crystal & case & method & remark & shortest edge of the pseudocubic cell [Å] & middle edge of the pseudocubic cell [Å] & longest edge of the pseudocubic cell [Å] \\
\hline
Hf0.5Zr0.5O2:Yb (6.25 cat%) in the monoclinic P21/c phase with compensating V_O on 1.56% of sites & stress-free, one quasi-random Hf15Zr15Yb2O63 cell & DFT (PBEsol) & not checked against measurements & 5.134 & 5.195 & 5.299 \\
polar orthorhombic (Pca21) Hf0.5Zr0.5O2 with Ti on 6.25% of the cation sites & clamped to the polar phase's (001) plane at +1% biaxial strain, in its own lowest orientation, one quasi-random Hf15Zr15Ti2O64 cell & DFT (PBEsol) & not checked against measurements & 4.992 & 5.064 & 5.286 \\